First-principles data

Sn$_{6}$SiGe$_{3}$ (space group Imm2) / hybrid DFT (HSE06) / volume per atom: 29.6 Å^3/atom
NaAg2Cl3 (space group I4/mmm), (100) surface, 3.9 Å film / MS1 / calculated minimum vertical band gap: 2.627 eV
cation-ordered rocksalt Li$_{3}$NbO$_{4}$, point defect Al$_{Nb}$, 1 in 4 / hybrid DFT (HSE06) / calculated largest gap near E$_{F}$: 3.240 eV / calculated energy gap between occupied and unoccupied states: 1.962 eV / M$_{tot}$ per cell: 2 μ_B / maximum spin magnetic moment on a single atom: 0.587 μ_B
CaPdO$_{3}$ (space group P6$_{3}$22), point defect Na$_{Ca}$, 1 in 6 / hybrid DFT (HSE06) / calculated largest gap near E$_{F}$: 2.973 eV / calculated energy gap between occupied and unoccupied states: 0.000 eV / M$_{tot}$ per cell: 1 μ_B / maximum spin magnetic moment on a single atom: 0.056 μ_B
IrCo$_{2}$Ni (space group I-4m2) / PBEsol+DMFT / maximum dynamically screened moment of a d shell in the paramagnetic state: 0.753 μ_B / highest instantaneous on-site magnetic moment of the d electrons: 1.630 μ_B
Mn$_{6}$B$_{2}$Si (space group Immm), point defect Ni$_{Mn}$ (3-fold site), 1 in 24 / SOGGA (remark: doubtful: the cells may be in different spin or electronic states, so their differences needn't come from the stated change) / M$_{tot}$ per cell: 6.592 μ_B
Mo$_{3}$VS$_{7}$Te (space group Pm) / r2SCAN+D3(BJ) / lattice parameter a: 5.561 Å / length of lattice vector b: 3.216 Å / unit-cell parameter c: 12.42 Å
Co$_{2}$Pd$_{2}$Ni (11-20) surface (space group R3m), 7.8 Å film / EAM (force field) / surface energy: 1.84 J m⁻²
MgY3Pd2CuAl2 (space group Amm2), neutral Cu-on-Pd antisite, 36-atom cell, from the pure elements / hybrid DFT (HSE06) (remark: doubtful: it includes the strain energy of another functional's geometry) / formation enthalpy: 1.61 eV
SrAl4O7 (space group C2/c), Ba substituting for Sr, 1 in 4 / DFT (r2SCAN) / lattice parameter a: 13.10 Å / length of lattice vector b: 9.086 Å / unit-cell parameter c: 5.568 Å / avg. dopant–NN distance (7 neighbors): 2.722 Å / relative variation of the volume per atom: 1.462 %
MnPd$_{5}$Bi (space group P4/mmm), point defect Mn$_{Pd}$ (q = 0) (10-fold site), 28-atom cell / DFT-PBEsol / average outward movement of the atoms coordinating the defect site: -0.010 Å / largest displacement of a host atom: 0.103 Å
In8Al15GeAs20Sb4 (space group P3m1) / r2SCAN+D3(BJ)-ATM (remark: doubtful: the moment doesn't fit the electron count, so bands are partly filled on this k-mesh) / calculated energy gap between occupied and unoccupied states: 0.000 eV